First-principles data

| Crystal | Case | Theory | Remark | Total electron ionization cross section at 20 eV [Å²] | Total electron ionization cross section at 30 eV [Å²] | Total electron ionization cross section at 50 eV [Å²] | Total electron ionization cross section at 70 eV [Å²] | Total electron ionization cross section at 100 eV [Å²] | Total electron ionization cross section at 200 eV [Å²] |
|---|---|---|---|---|---|---|---|---|---|
| gaseous SeF6 | name: selenium hexafluoride | binary-encounter-Bethe (BEB) theory on Hartree-Fock orbitals with an ωB97M-V threshold | not checked against measurements; its ionization threshold is unsure | 0.369 | 2.60 | 5.64 | 7.13 | 7.99 | 7.71 |
| gaseous AsF5 | name: arsenic pentafluoride | binary-encounter-Bethe (BEB) theory on Hartree-Fock orbitals with an ωB97M-V threshold | not checked against measurements; its ionization threshold is unsure | 0.331 | 2.34 | 4.96 | 6.23 | 6.94 | 6.64 |